Simulation summary

Calculations on LiZnI7 (P1) with r²SCAN yield an electronic dielectric constant of 5.15, a lowest zone-centre optical mode frequency of 20 cm^-1 and a wavenumber of the highest vibrational mode at the Brillouin zone center with TO–LO splitting of 276 cm^-1.

Calculations on Hf3N4 (R-3m) with r²SCAN yield an electronic dielectric constant of 8.81.

Calculations on PKU-5 (Al4B6O15) with r²SCAN yield an electronic dielectric constant of 2.58, a lowest zone-centre optical mode frequency of 172 cm^-1 and a wavenumber of the highest vibrational mode at the Brillouin zone center with TO–LO splitting of 1499 cm^-1.

Calculations on orthorhombic Ca(N3)2 (calcium diazide) (Fddd) with HSE06 yield an electronic dielectric constant of 2.89, a lowest zone-centre optical mode frequency of 75 cm^-1 and a wavenumber of the highest vibrational mode at the Brillouin zone center with TO–LO splitting of 2312 cm^-1.

With r²SCAN, we obtain for orthorhombic CuLuPbSe3 (Cmcm) an electronic dielectric constant of 10.37, a lowest zone-centre optical mode frequency of 5 cm^-1 and a wavenumber of the highest vibrational mode at the Brillouin zone center with TO–LO splitting of 197 cm^-1.

Calculations on Rb2ThF6 (P-62m) with r²SCAN yield an electronic dielectric constant of 2.32.

Calculations on tetragonal LuRbF4 (P4/mbm) with r²SCAN yield an electronic dielectric constant of 2.04, a lowest zone-centre optical mode frequency of -83 cm^-1 and a wavenumber of the highest vibrational mode at the Brillouin zone center with TO–LO splitting of 581 cm^-1.

With r²SCAN, we obtain for triclinic NbP3O10 (P1) an electronic dielectric constant of 2.43, a lowest zone-centre optical mode frequency of 17 cm^-1 and a wavenumber of the highest vibrational mode at the Brillouin zone center with TO–LO splitting of 1450 cm^-1.